DFT results

InAl2Sb2As in #44; LDA; V/N 28 Å^3/atom
NaBiTi2O6 in R3, +1.6% uniaxial strain along [0001]; PBEsol; strain energy per atom 1.436 meV per atom; longitudinal stress in uniaxial tension (+) or compression (−) 2.419 GPa
tetragonal Ruddlesden-Popper Sr3Hf2O7, pressure: 4.5 GPa; r2SCAN; m_h* (harmonic average over directions) 1.372 m₀
MnFePtNi in #47, +2% equibiaxial strain in (100), other strain components zero; PBEsol (remark: not the ground state); mean nearest-neighbour distance 2.591 angstrom; d_min(Fe–first shell) 2.591 angstrom; longest Fe–neighbour distance in the first coordination sphere 2.633 angstrom